First-principles data

1. tetragonal K3OsS4 [I4/mmm]: LDA net magnetic moment μ 0.0 Bohr magnetons per atom